Computed values

With PBEsol, we obtain for the (131) surface of Sc3Zn2Al in Cmmm a surface energy of 1.5 J/m2.

With r2SCAN, we obtain for the (0001) surface of Cu2Zn in P-3m1 a surface energy of 1.3 J/m2.

Calculations on the (10-11) Li4YAs2 surface in R-3m with PBEsol yield a surface energy of 0.8 J/m2.

With r2SCAN+D4, we obtain for the (102) ScSbTe3 surface in Pnma (remark: may be polar) a surface energy of 0.3 J/m2.

Calculations on the (20-1) surface of BaCu3As2 in C2/m with r2SCAN yield a surface energy of 0.6 J/m2.

With r2SCAN+rVV10, we obtain for the (102) Ca5Au3 surface in I4/mcm a surface energy of 0.8 J/m2.

Calculations on the (210) HfRh3B surface in Pm-3m with r2SCAN yield a surface energy of 2.4 J/m2.

Calculations on the (001) DyV2Fe10 surface in Immm with r2SCAN yield a surface energy of 2.2 J/m2.

Calculations on the (101) surface of TaCo4Ga3 in I4/mmm with r2SCAN yield a surface energy of 2.2 J/m2.

Calculations on the (11-20) surface of LiI in P63mc with r2SCAN+rVV10 yield a surface energy of 0.2 J/m2.

Calculations on the (010) ordered Ta0.3Nb0.7 surface in C2/m with r2SCAN yield a surface energy of 2.3 J/m2.

With r2SCAN, we obtain for the (110) TiW4 surface in C2/m a surface energy of 3.5 J/m2.

Calculations on the (110) TlBa5I4 surface in I4/m with r2SCAN yield a surface energy of 0.2 J/m2.

With r2SCAN, we obtain for the (001) CuSn2Sb3 surface in Cc a surface energy of 0.5 J/m2.

Calculations on the (01-18) ordered ZnSe0.5S0.5 surface in R3m with r2SCAN yield a surface energy of 0.5 J/m2.

With r2SCAN, we obtain for the (011) Y3Pd2Zn9 surface in Immm a surface energy of 1.3 J/m2.

With r2SCAN+rVV10, we obtain for the (01-18) surface of MgCdTeSe in R3m a surface energy of 0.4 J/m2.

Calculations on the (112) YPtGa5 surface in P4/mmm with r2SCAN yield a surface energy of 0.9 J/m2.

With r2SCAN, we obtain for the (110) Cs2LiTbCl6 surface in Fm-3m a surface energy of 0.2 J/m2.

With r2SCAN, we obtain for the (20-1) CrTiVTe4 surface in Cm a surface energy of 0.3 J/m2.

Calculations on the (116) ThCr2Si2-type SrPd2Sb2 surface with r2SCAN yield a surface energy of 0.6 J/m2.

With r2SCAN+rVV10, we obtain for the (11-20) surface of Ho2FeAl3 in R-3m a surface energy of 1.7 J/m2.

With r2SCAN, we obtain for the (100) facet of sinoite (disilicon dinitride oxide) a surface energy of 2.7 J/m2.

With r2SCAN, we obtain for the (110) Cu2MgGeSe4 surface in Pmn2_1 a surface energy of 0.3 J/m2.